DFT results

Q: What does DFT-r2SCAN give for Cu2Pt4La3 [C2/m]?
A: The imaginary dielectric function ε_2 (interband only) at 0.5 eV is 55, the imaginary dielectric function ε_2 (interband only) at 0.75 eV is 37, the imaginary dielectric function ε_2 (interband only) at 1 eV is 24, the imaginary dielectric function ε_2 (interband only) at 1.25 eV is 14, the imaginary dielectric function ε_2 (interband only) at 1.5 eV is 13 and the imaginary dielectric function ε_2 (interband only) at 2 eV is 18.

Task: estimate the DFT-r2SCAN result for Sc5YS6 [C2/m].
Answer: single-crystal elastic constant C44 84.7 GPa, single-crystal elastic constant C55 83.7 GPa, single-crystal elastic constant C66 59.6 GPa, single-crystal elastic constant C15 -34.5 GPa, single-crystal elastic constant C25 34.7 GPa and single-crystal elastic constant C35 0.0 GPa

Q: What does r2SCAN shifted to the HSE06 gap give for Cs3Tl(SeO3)2 [P-3m1]?
A: The n_⊥c (λ = 589 nm) is 1.87 and the refractive index for 589 nm light polarised parallel to the c-axis is 1.77.

Q: What does DFT-r2SCAN give for Ga4CuPtSc2 [Amm2]?
A: The formation energy per atom is -0.74 eV atom⁻¹.

Task: estimate the r2SCAN+rVV10 result for K2RbBAs2 [C2/c].
Answer: energy spacing of the two uppermost valence bands 0.06 eV

Q: What does r2SCAN+rVV10 give for CsCl-type SrTe [Pm-3m]?
A: The average electron effective mass is 0.38 m₀.

Task: estimate the DFT-r2SCAN result for Ir2La2Si2B [C2/m].
Answer: occupation n_5d per La atom 2.2, centroid of the occupied La 5d PDOS (E_F = 0) -2.71 eV, occupation n_4f per La atom 0.2, centroid of the occupied La 4f PDOS (E_F = 0) -2.08 eV, occupation n_5d per Ir atom 7.9 and centroid of the occupied Ir 5d PDOS (E_F = 0) -3.86 eV

Q: What does DFT-r2SCAN give for SrSbO3 [P21/c]?
A: The formation energy per atom is -2.20 eV atom⁻¹.

Q: What does r2SCAN shifted to the HSE06 gap give for Pd3CeRb2F12 [R-3m]?
A: The n_⊥c (λ = 589 nm) is 1.80 and the refractive index for 589 nm light polarised parallel to the c-axis is 1.57.

Task: estimate the r2SCAN+U result for CuPbF4 [I4/mcm].
Answer: largest on-site spin moment (sphere-integrated) 0.78 μB and energy by which the best altermagnetic configuration is favored over the best non-altermagnetic one -1.0 meV per magnetic atom

Task: estimate the r2SCAN+U shifted to the HSE06 gap result for Rb3U4O12 [R-3m].
Answer: n_⊥c (λ = 589 nm) 2.11 and refractive index for 589 nm light polarised parallel to the c-axis 2.10

Q: What does DFT-r2SCAN give for In2PdY5 [Pbam]?
A: The imaginary dielectric function ε_2 (interband only) at 3 eV is 9.4 and the imaginary dielectric function ε_2 (interband only) at 5 eV is 6.7.

Task: estimate the r2SCAN with spin–orbit coupling result for FrAuH2 [R-3m].
Answer: SOC-induced valence-band spin splitting 0.00 meV, linear spin-splitting coefficient for holes 0.00 eV Å, conduction-band spin splitting Δ_c 0.00 meV and linear spin-splitting coefficient of the conduction band 0.00 eV Å

Task: estimate the DFT-r2SCAN result for SnInPd2 [Pmmn].
Answer: L* value 82, CIELAB red-green coordinate a* 2, CIELAB b* (+ yellow, − blue) 3 and C* value in CIELAB color space 3

Task: estimate the r2SCAN+rVV10 result for Ag6SnTe4 [Fmm2].
Answer: bulk/shear modulus ratio 3.95, longitudinal elastic wave velocity (v_l) 2.99 km/s, v_t 1.30 km/s, average speed of sound 1.47 km/s, Θ_D 150 K and lower limit of lattice thermal conductivity 0.36 W/m·K

Task: estimate the r2SCAN+rVV10 result for Au2AsTe [Cm].
Answer: avg. Im ε_inter for λ from 800 to 2500 nm 19

Task: estimate the DFT-r2SCAN result for ZnZr2Si [P21/m].
Answer: theoretical band gap E_g 0.00 eV

Task: estimate the DFT-r2SCAN result for Ni8Hf3Mg [R3m].
Answer: formation energy per atom -0.43 eV atom⁻¹

Q: What does DFT-r2SCAN give for CuSi3P4 [Fmm2]?
A: The single-crystal elastic constant C11 is 170 GPa, the single-crystal elastic constant C12 is 57.3 GPa, the single-crystal elastic constant C13 is 70.0 GPa, the single-crystal elastic constant C22 is 151 GPa, the single-crystal elastic constant C23 is 93.3 GPa and the single-crystal elastic constant C33 is 132 GPa.

Task: estimate the r2SCAN with spin–orbit coupling result for SrTeO3 [R-3].
Answer: bandgap (r2SCAN, SOC included) 3.85 eV

Q: What does r2SCAN+rVV10 give for ZnTlCsBr4 [P21/m]?
A: The occupied Zn 3d band center relative to the valence band maximum is -5.67 eV, the occupation n_4p per Br atom is 5.6 and the occupied Br 4p band center relative to the valence band maximum is -1.49 eV.

Task: estimate the DFT-r2SCAN result for IrAgS2 [R-3m].
Answer: occupation n_4d per Ag atom 9.8, occupied Ag 4d band center relative to the valence band maximum -3.91 eV, occupation n_5d per Ir atom 7.6, occupied Ir 5d band center relative to the valence band maximum -2.64 eV, occupation n_3p per S atom 4.5 and occupied S 3p band center relative to the valence band maximum -4.19 eV

Q: What does DFT-r2SCAN give for Cu3Ni12Cr [P4/mmm]?
A: The zz component of the Cr electric-field-gradient tensor in its principal axis system is 1.03 ×10²¹ V/m², the asymmetry parameter of the electric field gradient at Cr is 0.00, the magnitude of e²qQ/h at the Cr site is 3.73 MHz and the highest pure quadrupole resonance frequency of chromium is 1.87 MHz.

Task: estimate the DFT-r2SCAN result for Sn2Pd3Y [P63/mmc].
Answer: imaginary dielectric function ε_2 (interband only) at 3 eV 9.6 and imaginary dielectric function ε_2 (interband only) at 5 eV 6.5

Q: What does DFT-r2SCAN give for PdP2O6 [Pmna]?
A: The density-of-states mass of conduction electrons is 9.3 m₀, the N_c at 300 K is 7.1e+20 cm⁻³, the energy distance from the lowest conduction band to the next is 0.00 eV, the hole effective mass m_p* is 6.7 m₀, the hole DOS effective mass is 12 m₀ and the effective density of states for holes at T = 300 K is 1.1e+21 cm⁻³.

Q: What does DFT-r2SCAN give for SrLaPdGe2 [C2/m]?
A: The partial DOS of Sr 4d states at E_F per eV and Sr atom is 0.30, the partial DOS of La 5d states at E_F per eV and La atom is 0.67, the partial DOS of La 4f states at E_F per eV and La atom is 0.088, the partial DOS of Pd 4d states at E_F per eV and Pd atom is 0.28, the partial DOS of Ge 4s states at E_F per eV and Ge atom is 0.011 and the partial DOS of Ge 4p states at E_F per eV and Ge atom is 0.59.

Task: estimate the r2SCAN+rVV10 result for BiSnY4N [Cmcm].
Answer: formation energy per atom -1.18 eV atom⁻¹

Task: estimate the DFT-r2SCAN result for YbPtIn2 [Cmcm] (remark: metallic, and in good metals electrons carry most of the heat).
Answer: bulk/shear modulus ratio 2.58, longitudinal elastic wave velocity (v_l) 3.40 km/s, v_t 1.72 km/s, average speed of sound 1.92 km/s, Θ_D 204 K and lower limit of lattice thermal conductivity 0.48 W/m·K

Task: estimate the DFT-r2SCAN result for ScAg2Au8 [C2/m].
Answer: N(E_F) including spin-orbit coupling 0.29 per eV per atom

Task: estimate the DFT-r2SCAN result for KSCN [Pbcm].
Answer: single-crystal elastic constant C11 35.0 GPa, single-crystal elastic constant C12 20.6 GPa, single-crystal elastic constant C13 8.1 GPa, single-crystal elastic constant C22 39.3 GPa, single-crystal elastic constant C23 9.1 GPa and single-crystal elastic constant C33 26.3 GPa

Q: What does DFT-r2SCAN give for Sc4As2PS [P2/m]?
A: The abs. cross section per particle volume (small sphere in water, 400–700 nm) is 12 μm²/μm³ and the abs. cross section per particle volume (small sphere in water, 700–1350 nm) is 8.6 μm²/μm³.

Task: estimate the DFT-r2SCAN result for SnZn2 [Cmcm].
Answer: formation energy per atom 0.12 eV atom⁻¹